{"formula": "HBr adsorbed on β-Si3N4(0001) with 6.0 Si-H and 6.0 NH per nm²", "case": "coverage 0.67 per nm², intact", "xc": "r2SCAN+rVV10", "remark": "at best metastable, as a reacted form is lower in r2SCAN+rVV10", "shortest H···N hydrogen-bond distance (adsorbate Br-H donor) [Å]": 1.78, "largest Δr(Br–H) upon adsorption [Å]": 0.069}
{"formula": "NH2 adsorbate on OCH3-modified α-cristobalite SiO2(101) (OCH3: 4.9 nm⁻²)", "case": "non-dissociative adsorption, θ = 0.61 nm⁻²", "xc": "r2SCAN+rVV10", "remark": "at best metastable, as a reacted form is lower in r2SCAN+rVV10", "shortest H···O hydrogen-bond distance (adsorbate N-H donor) [Å]": 2.19, "largest Δr(N–H) upon adsorption [Å]": 0.002}